Computed values

Within MS2, Cs2Rb2Au2HCl (P2/m, monoclinic) (remark: doubtful: it includes the strain energy of another functional's geometry) is found to have an energy of mixing ΔE_mix (reference states: Cs4Au2HCl and Rb4Au2HCl, both in space group P2/m) of 3.870 meV/atom.